Cr2Te3 [P-31c], (10-11) surface, ending in Te over Cr
functional: r2SCAN
mean surface energy: 0.64 J/m²
mean tensile surface stress averaged over directions: 0.2 N/m

B1 Lu1 Rh3 [Pm$\bar{3}$m], (100) surface, Rh$_{2}$B termination above LuRh and, on the other side, LuRh termination above Rh$_{2}$B
functional: r2SCAN
mean surface energy: 2.25 J/m²
mean tensile surface stress averaged over directions: 1.6 N/m

Ag2 Hg1 Se3 Sn1 Te1 [Cm], (110) surface, a half-occupied layer of Hg termination above Te and, on the other side, a half-occupied layer of Hg termination above Se
functional: r²SCAN+rVV10
mean surface energy: 0.36 J/m²
mean tensile surface stress averaged over directions: 0.2 N/m

C2 Co1 La1 [Cc], (001) surface, a half-occupied layer of La termination above C and, on the other side, a half-occupied layer of La termination above Co
functional: r2SCAN
mean surface energy: 2.10 J/m²
mean tensile surface stress averaged over directions: 1.2 N/m

Ca1 Cu5 [P6/mmm], (0001) surface, CaCu$_{2}$ termination above 3 Cu and, on the other side, 3 Cu termination above CaCu$_{2}$
functional: r2SCAN
mean surface energy: 1.43 J/m²
mean tensile surface stress averaged over directions: 0.8 N/m

Ba6 Ni1 Pd1 [P$\bar{3}$1c], (10$\bar{1}$1) surface, Ba termination above Ba and Pd and, on the other side, Ba termination above Ba and Ba
functional: r2SCAN
mean surface energy: 0.43 J/m²
mean tensile surface stress averaged over directions: 0.1 N/m

HfIrSn [P-62m], (11-21) surface, ending in Ir over Sn and, on the other side, ending in 2 Ir over 2 Hf
functional: r2SCAN
mean surface energy: 1.38 J/m²
mean tensile surface stress averaged over directions: 2.5 N/m

Ge6 Tc7 U4 [Im$\bar{3}$m], (111) surface, 3 Ge termination above U$_{4}$Tc$_{6}$ and, on the other side, Tc termination above 3 Ge
functional: r2SCAN
mean surface energy: 1.80 J/m²
mean tensile surface stress averaged over directions: 1.2 N/m

Mg2ZnS3 [Cc], (33-1) surface, ending in Mg2ZnS3 over Mg2ZnS3
functional: r2SCAN
mean surface energy: 0.63 J/m²
filled surface states above valence top: 0.12 eV
mean tensile surface stress averaged over directions: 0.1 N/m

CaCu5-type YCo$_{5}$, (10$\bar{1}$1) surface, YCo$_{2}$ termination above Co and, on the other side, Co termination above Co and Co
functional: r2SCAN
mean surface energy: 2.14 J/m²
mean tensile surface stress averaged over directions: 1.2 N/m

TiNbFe4 [F-43m], (111) surface, ending in Ti over 3 Fe and, on the other side, ending in Fe over Nb
functional: r2SCAN
mean surface energy: 2.82 J/m²
mean tensile surface stress averaged over directions: 1.8 N/m

Mo2AlC [R3m], (01-12) surface, ending in Al over Mo and, on the other side, ending in Mo over C, Mo and Al
functional: r2SCAN
mean surface energy: 1.97 J/m²
mean tensile surface stress averaged over directions: 1.8 N/m

Au1 Cu1 Sc2 [Fm$\bar{3}$m], (100) surface, CuAu termination above 2 Sc and, on the other side, 2 Sc termination above CuAu
functional: r2SCAN
mean surface energy: 1.67 J/m²
mean tensile surface stress averaged over directions: 0.9 N/m

C1 Co1 Gd1 [P4$_{2}$/mmc], (001) surface, a half-occupied layer of Gd termination above CoC
functional: r2SCAN
mean surface energy: 1.99 J/m²
mean tensile surface stress averaged over directions: 1.0 N/m

Ni2 Si1 Ta3 [Fd$\bar{3}$m], (111) surface, 3 Ta termination above Si and, on the other side, 3 Ni termination above 3 Ta
functional: r2SCAN
mean surface energy: 2.83 J/m²
mean tensile surface stress averaged over directions: 2.5 N/m

Ir1 Ru3 Y2 [P6$_{3}$/mmc], (0001) surface, Ir termination above Y and, on the other side, Y termination above 3 Ru
functional: r2SCAN
mean surface energy: 2.06 J/m²
mean tensile surface stress averaged over directions: 2.9 N/m

BaCaGa4O8 [Imm2], (100) surface, ending in BaCaO2 over O and, on the other side, ending in O over Ga2O2
functional: r2SCAN
mean surface energy: 1.16 J/m²
filled surface states above valence top: 1.06 eV
empty surface states below conduction bottom: 0.21 eV
mean tensile surface stress averaged over directions: -0.3 N/m

Ni4 Si1 Y1 [Cmmm], (110) surface, Ni termination above NiSi and, on the other side, YNi termination above Ni
functional: r2SCAN
mean surface energy: 1.97 J/m²
mean tensile surface stress averaged over directions: 1.7 N/m

CrNi2Ir [I-4m2], (101) surface, ending in half a plane of Ni over Ni and Ir and, on the other side, ending in half a plane of Ni over Cr
functional: r2SCAN
mean surface energy: 2.75 J/m²
mean tensile surface stress averaged over directions: 1.1 N/m

Ga2 Ni1 Zr1 [I4mm], (101) surface, 3 Zr termination above 2 Ni and, on the other side, Ni termination above Ga
functional: r2SCAN
mean surface energy: 1.80 J/m²
mean tensile surface stress averaged over directions: 2.8 N/m

C$_{12}$H$_{12}$Dy$_{2}$N$_{2}$O$_{16}$ [P$\bar{1}$], (100) surface, H (out of CH) termination above H (out of HN), H, a half-occupied layer of O, N (out of HN), C, C, CHO (out of CH$_{2}$O) and 2 O and, on the other side, H (out of CH$_{2}$O) termination above CH, H (out of HN), H, H, a half-occupied layer of O, H, N (out of HN), C (out of CH) and C
functional: r²SCAN+rVV10
mean surface energy: 0.44 J/m²
mean tensile surface stress averaged over directions: 0.0 N/m

Ga1 Ge1 Sb1 [P$\bar{3}$m1], (10$\bar{1}$0) surface, 2 Ga termination above GeSb and, on the other side, GeSb termination above GeSb
functional: r²SCAN+rVV10
mean surface energy: 0.88 J/m²
mean tensile surface stress averaged over directions: 0.7 N/m

B27 FeB, (100) surface, Fe termination above B
functional: r2SCAN
mean surface energy: 2.96 J/m²
mean tensile surface stress averaged over directions: 0.6 N/m

Sr7CaPt2O12 [R32], (11-20) surface, ending in 2 Sr over 2 O
functional: r2SCAN
mean surface energy: 0.95 J/m²
empty surface states below conduction bottom: 0.27 eV
mean tensile surface stress averaged over directions: 0.8 N/m

Sr2Ir3CuGa4 [P-4m2], (001) surface, ending in Ga over IrCu and, on the other side, ending in Sr over Ir
functional: r2SCAN
mean surface energy: 1.13 J/m²
mean tensile surface stress averaged over directions: 1.4 N/m

Cu3Sn [Cmcm], (010) surface, ending in Sn over Cu, 2 Cu, 2 Cu, Cu, Sn, Sn and Cu and, on the other side, ending in Sn over Cu, 2 Cu, 2 Cu and Cu
functional: r2SCAN
mean surface energy: 0.91 J/m²
mean tensile surface stress averaged over directions: 2.7 N/m

Cu1 Ga1 Hg2 Se4 [I$\bar{4}$], (001) surface, CuHg termination above 2 Se and, on the other side, 2 Se termination above HgGa
functional: r²SCAN+rVV10
mean surface energy: 0.70 J/m²
mean tensile surface stress averaged over directions: 0.9 N/m

Pd1 Ti8 Zn3 [P4/mmm], (001) surface, Zn termination above Ti, Ti and Pd and, on the other side, Ti termination above Ti, Zn, Ti and Ti
functional: r2SCAN
mean surface energy: 1.78 J/m²
mean tensile surface stress averaged over directions: 1.8 N/m

MgCd3Te4 [P-43m], (210) surface, ending in half a plane of Cd over half a plane of Te, Mg (out of MgCd) and 2 Te and, on the other side, ending in Cd (out of MgCd) over half a plane of Te, half a plane of Cd and 2 Te
functional: r²SCAN+rVV10
mean surface energy: 0.45 J/m²
mean tensile surface stress averaged over directions: 0.2 N/m

C2 Se1 Te1 Zr4 [P$\bar{6}$m2], (10$\bar{1}$0) surface, Te (out of Zr$_{2}$Te) termination above 2 Zr (out of Zr$_{2}$Se) and 2 C and, on the other side, Se (out of Zr$_{2}$Se) termination above 2 Zr (out of Zr$_{2}$Te) and 2 C
functional: r2SCAN
mean surface energy: 1.61 J/m²
mean tensile surface stress averaged over directions: 2.0 N/m

Ag2 B2 S3 Se1 [C2], (001) surface, Ag termination above Se and, on the other side, S termination above B
functional: r2SCAN
mean surface energy: 0.30 J/m²
empty surface states below conduction bottom: 0.58 eV
mean tensile surface stress averaged over directions: 0.9 N/m

Ge1 N1 Te1 [C2/m], (023) surface, a half-occupied layer of Te termination above Ge, Ge, 2 Te and Ge and, on the other side, N termination above N, N, a half-occupied layer of Te and N
functional: r²SCAN+rVV10
mean surface energy: 0.20 J/m²
mean tensile surface stress averaged over directions: -0.3 N/m